* MgAuGa (P-62m), In substituting for Au (next to 6 Ga and 3 Mg), 16.7% In: WC density of electronic states g(E) within roughly 0.4 eV on either side of the Fermi level 0.341 states/eV per atom